Task: estimate the HSE06 hybrid DFT result for the Eu1 H2(010) surface (Pnma) (thickness t = 3.6 Å).
Answer: magnetic moment per atom 2.33 μ_B/atom

Task: estimate the r2SCAN+D3(BJ)-ATM result for LuScO2 (R-3m).
Answer: formation energy -3.18 eV per atom

Q: What does r2SCAN meta-GGA give for neutral interstitial Pt in Au2 Ba6 Pt1 Zn1 (R3) (30-atom supercell, referenced to the pure elements)?
A: The formation energy E_f is -1.68 eV.

Task: estimate the LAK result for the Mg1 Te1(010) surface (Pmmn) (thickness t = 21.0 Å).
Answer: CBM depth below vacuum 2.88 eV